{"formula": "CdAlSbTe", "sg": "R3m", "xc": "DD-r2SCANH with spin-orbit coupling", "offset of the lowest direct gap above the band gap computed with DD-r²SCANH [eV]": 0.00}
{"formula": "ordered MgTe0.25Se0.75", "sg": "Pmn21", "xc": "r²SCAN", "bulk modulus [GPa]": 46}
{"formula": "Sr2Ni3Ge5", "sg": "Ibam", "xc": "r²SCAN", "shear modulus [GPa]": 48, "modulus of elasticity in tension [GPa]": 122}
{"formula": "MgGeAs2", "sg": "I-42d", "xc": "Kwant, on bands from HSE06 with spin-orbit coupling", "peak forward tunneling current density [log₁₀ of A/cm²]": 2.7, "zero-bias tunneling resistance [log₁₀ of Ω cm²]": -4.1, "reverse tunneling current at V_R = 0.3 V [log₁₀ of A/cm²]": 4.16}
{"formula": "TeSe5", "sg": "C2", "xc": "G0W0@r2SCAN (with r2SCAN's spin-orbit coupling added)", "computed E_g^dir (G0W0+SOC) [eV]": 1.38, "computed E_g,dir − E_g (G0W0+SOC) [eV]": 0.05}
{"formula": "Ga2V4O11", "sg": "P-1", "xc": "r2SCAN+U", "lowest optical phonon frequency ω_opt(Γ) [cm-1]": 122}
{"formula": "Sr4Ag3Zn", "sg": "Pmm2", "xc": "r²SCAN", "formation energy from the elements [eV/atom]": -0.27}
{"formula": "Ho6TaO12", "sg": "R-3", "xc": "r²SCAN", "crystal density [g cm⁻³]": 8.96, "energy above the convex hull of competing phases [meV atom⁻¹]": 15}
{"formula": "ZnGa2GeN4", "sg": "I-42m", "xc": "perturbation theory (r2SCAN)", "electronic contribution to the dielectric constant as entered in AMSET": 5.6}
{"formula": "Pb5Bi2Te8", "sg": "P-3m1", "case": "(0001)-oriented surface", "xc": "r2SCAN+rVV10", "γ_surf [J/m2]": 0.15}
{"formula": "Mg2NbN3", "sg": "P21/c", "xc": "r²SCAN", "formation energy from the elements [eV/atom]": -1.23}
{"formula": "ThZnGe2", "sg": "I4/mmm", "xc": "r2SCAN+rVV10", "computed bandgap energy [eV]": 0.00}
{"formula": "Pb3Zn2O8", "sg": "C2/m", "xc": "HSE06, with r2SCAN's spin-orbit correction", "computed bandgap of the photodiode absorber [eV]": 1.35}
{"formula": "Rb2SeO4", "sg": "Pnma", "xc": "HSE06", "computed minimum direct band gap [eV]": 5.97, "computed E_gap with SO coupling [eV]": 5.97}
{"formula": "CuGePS", "sg": "R3m", "xc": "r2SCAN+rVV10", "formation energy from the elements [eV/atom]": -0.29}
{"formula": "TlLaO3", "sg": "P21/m", "xc": "HSE06", "net magnetization [μ_B/atom]": 0.00}